* TiVMn [#74]: DFT (r2SCAN) atomic volume 14 Å3/atom